1. CuAl (C2/m), randomly placed Al atoms on Cu sites, 6.0 per 100 lattice sites, or 12% of the Cu sites: PBEsol minimum Cu–Cu nearest-neighbor distance 2.49 Å, minimum Cu–Al nearest-neighbor distance 2.34 Å, minimum Al–Al nearest-neighbor distance 2.50 Å